## MnNi6Zn (space group P4/mmm, tetragonal)
r2SCAN meta-GGA results
resistivity times mean free path: 9.4 10⁻¹⁶ Ω m²
resistivity times mean free path, along the best axis: 8.7 10⁻¹⁶ Ω m²
resistivity times mean free path, along the worst axis: 9.8 10⁻¹⁶ Ω m²
spin polarisation of the current, negative for the minority spin: 59 %